DFT results

[r2SCAN+rVV10] 2H-moly disulfide, As_i (remark: the spin is unsure; a lower state may be missing): unpaired electrons (charge +3) = 0.0, unpaired electrons (charge +2) = 1, unpaired electrons (charge +1) = 2, unpaired electrons (charge -1) = 0.0, local moment on the As atom (charge +2, in its PAW sphere) = 0.26 μB, local moment on the As atom (charge +1, in its PAW sphere) = 0.43 μB
[r²SCAN] alpha-quartz SiO2 in P3221, P on O's site (remark: this charge state isn't settled): distance from the P atom to its nearest neighbour, O (charge +1) = 1.85 Å, displacement of the P atom from the lattice site (charge +1) = 1.10 Å, distance from the P atom to its nearest neighbour, Si (charge 0) = 2.14 Å, displacement of the P atom from the lattice site (charge 0) = 0.73 Å, distance from the P atom to its nearest neighbour, Si (charge -1) = 2.07 Å, displacement of the P atom from the lattice site (charge -1) = 0.74 Å
[RPBE on PBEsol geometries] W in Im-3m, Mg on W's site at the 1/2⟨111⟩ screw dislocation, Burgers vector 1/2⟨111⟩, line along ⟨111⟩, one defect per 8.2 Å of line (remark: the same calculation in r2SCAN missed its lab check): binding energy to the dislocation (positive if they attract) = 0.43 eV
[HSE06 (partly with r2SCAN force constants) + T-matrix and Boltzmann transport] bromellite (beryllium monoxide), H_O, charge +1, no free-carrier scattering, 1e20 defects/cm³ (remark: the same calculation in r2SCAN missed its lab check on dopants that give free carriers; the defect's scattering is probably a little low): lattice thermal conductivity at 300 K (perpendicular to c) = 204 W/(m K), lattice thermal conductivity at 300 K (along c) = 204 W/(m K)
[r2SCAN+rVV10] amorphous SiCN:H with a hydrogen content of 21 at.% (simulation cell Si46N32C26H28), reaction Si-C + HF → Si-F + H-C of one molecule with one Si-C bond, at one 1.91 Å bond picked as typical, with the attacked Si bonded to 2 N and 2 C, and the leaving C to 1 H and 3 Si at angles of 97°, 112° and 127° to the bond (remark: the glass is a bond-switching model; this glass's gap and easiest reactions may be those of defects): zero-point correction to the energy of the molecule beside the bond before it reacts (relative to the free gas and the empty glass) = 0.06 eV, zero-point correction to the transition-state energy (relative to the free gas and the empty glass) = -0.01 eV, zero-point correction to the reaction energy (from the free gas and the empty glass) = 0.14 eV
[HSE06 on r2SCAN geometries] low-density amorphous InGaZnO4 (5.24 g/cm³), O atom (bonded to 2 In and 2 Zn; 3.02 Å from the defect) at an O vacancy (charge +2; the missing O was bonded to 1 Ga and 2 Zn; nearest metals Zn at 2.1 Å, Zn at 3.1 Å, Zn at 3.3 Å, Zn at 3.4 Å and In at 3.4 Å) (remark: such values missed their lab check; a learned potential made the glass; includes a lasting rearrangement of the glass; the sign means little, as η is near 1): quadrupole coupling C_Q of ¹⁷O = 2.55 MHz
[scalar-relativistic r2SCAN] Pd–Ag pair (neutral atoms, isolated), lowest electronic state found: highest occupied orbital energy (0.35 Å apart) = -4.83 eV, highest occupied orbital energy (0.4 Å apart) = -5.23 eV, highest occupied orbital energy (0.45 Å apart) = -4.53 eV, highest occupied orbital energy (0.5 Å apart) = -5.64 eV, highest occupied orbital energy (0.6 Å apart) = -5.18 eV, highest occupied orbital energy (0.7 Å apart) = -5.60 eV
[vdW-DF2] SiH3(NiPr2) on bare θ-TaN(0001) with an Ta outermost layer, coverage 1.12 per nm², reacted: split into SiC6H16N (on Ta) and H (on Ta), 1 Si-H bond opened (remark: the same calculation in r2SCAN+rVV10 missed its lab check; the surface is metastable, as it has a lower form; other products may be lower): reactive adsorption energy from the gas (negative if exothermic) = -3.26 eV
[PBEsol + non-self-consistent spin-orbit coupling on rescaled r2SCAN geometries] MoSi2 in I4/mmm, free-standing 1.19 nm thick (101) film, 12 atomic layers, both faces Si-terminated and cut 0.99 Å above the next Mo layer, 300 K, current along [010] (remark: not checked against measurements): ballistic conductance per width (Fermi level shifted by -0.2 eV) = 8.38 G₀/nm, ballistic conductance per width (Fermi level shifted by -0.1 eV) = 8.29 G₀/nm, ballistic conductance per width (Fermi level shifted by +0.1 eV) = 6.64 G₀/nm, ballistic conductance per width (Fermi level shifted by +0.2 eV) = 5.24 G₀/nm
[ωB97M(2)//PBE0-D3(BJ)] gas-phase reaction VO(OiPr)3 + H2O → VO(OH)(OiPr)2 + iPrOH (remark: not checked against measurements; the barrier from the reactants' complex may be much higher): activation enthalpy at 298 K (one step, from separated reactants) = 40.7 kJ/mol
[r2SCAN-D4//rev-vdW-DF2] solid Mo(C10H16Si)(CO)3 (C10H16Si has SMILES Cc1ccc([Si](C)(C)C)cc1), molecular crystal, space group P21/c, 4 formula units per primitive cell, hypothetical packing copied from the Cr analogue (remark: the same calculation in rev-vdW-DF2 missed its lab check on differences between like compounds): static sublimation energy (no vibrations) = 115.1 kJ/mol, sublimation enthalpy at 298 K (estimated as the static energy minus 2RT) = 110.1 kJ/mol, D4 dispersion part of the static sublimation energy = 64.5 kJ/mol
[r2SCAN-D4//ωB97X-D3(BJ)] the reactant complex of the gas-phase protolysis Ir(EtCp)(cod) + HCl → Ir(cod)Cl + EtCpH, singlet; EtCpH: 1-ethylcyclopentadiene, cod: 1,5-cyclooctadiene (remark: not checked against measurements): enthalpy at 298 K relative to the separated reactants = -33.1 kJ/mol